Simulation summary

formula; case; method; remark; result
gaseous CoBr(CO)3⁺; doublet, cation of: bromotricarbonylcobalt; ωB97X-D3(BJ); a ground state's spin is unsure; "Co-Br distance 2.284 Å; shortest Co-C distance (center to ligand) 1.905 Å; longest Co-C distance (center to ligand) 1.913 Å; smallest Br-Co-C angle 84 degrees; largest Br-Co-C angle 180 degrees; smallest C-Co-C angle 96 degrees"
gaseous CoBr3⁻; quartet, anion of: cobalt tribromide; ωB97X-D3(BJ); -; "Co-Br distance (center to ligand) 2.357 Å; Br-Co-Br angle 120 degrees"